Cu2MnGeS4 in I-42m, no. 121 by DFT-HSE06 → ρ 4.097 g/cm^3, average nearest-neighbour interatomic distance 2.281 angstrom, lattice constant a 5.431 angstrom, unit cell dimension c 10.52 angstrom, avg. NN distance at the Mn site (4 neighbors) 2.448 angstrom [expt.: Cu2MnGeS4 (orthorhombic, Pmn21): density 4.087 g/cm³ (X-ray density)]